First-principles data

[PBEsol on HSE06 geometries] diamond-cubic Ge (Fd-3m), Cu on Ge's site, at the measured lattice, charge -1, spin 1, about C3v symmetry, nucleus: Ge with 4 Ge at 2.45 to 2.46 Å, 8.0 Å from the atom with the most spin, mean of 6 alike (remark: the ground state is unsure; probably depends on the cell's size; sensitive to the k-mesh; the isotropic part lacks core polarization): ⁷³Ge isotropic HF parameter a = -0.66 MHz, anisotropic ⁷³Ge hyperfine coupling constant b (A∥ = a + 2b) = -0.52 MHz
[PBEsol ΔSCF on HSE06 geometries] Al2O3 on In0.5Ga0.5As(001) (cation-term.), O atom (bonded to 1 Al at 1.81 Å, 1 Ga at 1.97 Å and 1 In at 2.15 Å; 5.0 Å from the defect's centre; 0.2 Å into the amorphous Al2O3 from the interface) at an O vacancy (charge +2; at the interface) in a stack (remark: atoms' shifts narrowly missed their lab check; one small model of the interface; the alloy is an ordered stand-in; not converged with the cell's size): ΔEB(O 1s) relative to the same atom in the defect-free system = 1.21 eV, initial-state component of the O 1s CLS vs. the same atom in the defect-free cell = 1.38 eV